Calculated properties

1. monoclinic zirconium oxide, substitutional Hf on the Zr site complexed with a native O interstitial, charge -1, spin 1/2, about C1 symmetry, nucleus: O with 3 Zr at 2.05 to 2.16 Å, 2.51 Å from the atom with the most spin: r²SCAN on HSE06 geometries (remark: this charge is never the stable one) spin-up minus spin-down electron count in the atom's Voronoi cell 0.039 electrons
2. zircon-type hafnium(IV) silicate, substitutional Cu on the Hf site, charge -1, spin 1, about C2v symmetry, nucleus: Hf with 8 O at 2.12 to 2.29 Å, 3.45 Å from the atom with the most spin, mean of 2 alike: DFT-HSE06 spin-up minus spin-down electron count in the atom's Voronoi cell 0.000 electrons
3. 4H-carborundum, substitutional S on the C site complexed with substitutional vanadium on the Si site, 4H polytype, charge +1, spin 1, on the quasi-cubic site of C and the quasi-cubic site of Si, about C3v symmetry, nucleus: V with 4 C at 1.98 to 2.48 Å and 1 S at 2.31 Å, part of the defect and with the most spin: DFT-HSE06 spin-up minus spin-down electron count in the atom's Voronoi cell 1.790 electrons, spin-up minus spin-down s occupation in the atom's PAW sphere 0.014 electrons, N_p↑ − N_p↓ in the atom's PAW sphere 0.006 electrons, integrated d spin density inside the atomic PAW sphere 1.716 electrons
4. zinc-blende SiGe (space group F-43m), Zn on Si's site, an ordered alloy, charge -1, spin 1/2, about Cs symmetry, nucleus: Ge with 3 Si at 2.38 to 2.41 Å and 1 Zn at 2.39 Å, 3.93 Å from the atom with the most spin, mean of 2 alike: PBEsol on HSE06 geometries (remark: probably depends on the cell's size) spin-up minus spin-down electron count in the atom's Voronoi cell 0.023 electrons
5. wurtzite GaN (space group P63mc), Mn on Ga's site next to a vacancy of N, charge +1, spin 2, about Cs symmetry, nucleus: Mn with 3 N at 1.92 to 1.93 Å, part of the defect and with the most spin: DD-PBE0 on HSE06 geometries spin-up minus spin-down electron count in the atom's Voronoi cell 3.805 electrons
6. hafnium dioxide (space group Pca21), substitutional F on the O site complexed with substitutional Ti on the Hf site, charge 0, spin 1/2, on the O site with 3 Hf at a mean 2.10 Å, about C1 symmetry, nucleus: Hf with 7 O at 2.04 to 2.23 Å, 3.33 Å from the atom with the most spin: DD-PBE0 on HSE06 geometries (remark: the electron may be partly the host's own) spin-up minus spin-down electron count in the atom's Voronoi cell 0.002 electrons
7. β-trisilicon tetranitride (space group P63/m), substitutional Hg on the Si site, charge -1, spin 1/2, about Cs symmetry, nucleus: Si with 4 N at 1.68 to 1.74 Å, 1.68 Å from the atom with the most spin: PBEsol on HSE06 geometries spin-up minus spin-down electron count in the atom's Voronoi cell 0.001 electrons
8. diamond cubic elemental silicon, Rh interstitial, charge +1, spin 1, about Td symmetry, nucleus: Si with 4 Si at 2.35 Å, 5.93 Å from the atom with the most spin, mean of 12 alike: DD-PBE0 on HSE06 geometries spin-up minus spin-down electron count in the atom's Voronoi cell 0.005 electrons
9. wurtzite aluminium nitride (space group P63mc), substitutional Mg on the Al site complexed with substitutional Y on the Al site, charge 0, spin 1/2, about Cs symmetry, nucleus: Y with 5 N at 2.14 to 2.81 Å, part of the defect, 2.17 Å from the atom with the most spin: r²SCAN on HSE06 geometries spin-up minus spin-down electron count in the atom's Voronoi cell 0.044 electrons
10. rutile germanium oxide (space group P42/mnm), substitutional N on the O site complexed with substitutional Si on the Ge site, charge 0, spin 1/2, about C2v symmetry, nucleus: Si with 5 O at 1.80 to 1.81 Å and 1 N at 1.89 Å, part of the defect, 1.89 Å from the atom with the most spin: DD-PBE0 on HSE06 geometries spin-up minus spin-down electron count in the atom's Voronoi cell -0.008 electrons
11. A-lanthanum(III) oxide, substitutional Hf on the La site complexed with substitutional Hf on the La site, charge -1, spin 1/2, about C1 symmetry, nucleus: Hf with 5 O at 2.05 to 2.16 Å, part of the defect, 7.63 Å from the atom with the most spin: r²SCAN on HSE06 geometries (remark: this charge is never the stable one; the cell is far too small for this state) spin-up minus spin-down electron count in the atom's Voronoi cell 0.003 electrons
12. low quartz (silicon(IV) oxide), substitutional S on the O site complexed with substitutional Sn on the Si site, charge +3, spin 1/2, about C1 symmetry, nucleus: Sn with 3 O at 1.91 to 2.24 Å and 1 Si at 2.62 Å, part of the defect, 3.54 Å from the atom with the most spin: DFT-HSE06 spin-up minus spin-down electron count in the atom's Voronoi cell 0.001 electrons, N_p↑ − N_p↓ in the atom's PAW sphere 0.001 electrons, integrated d spin density inside the atomic PAW sphere 0.001 electrons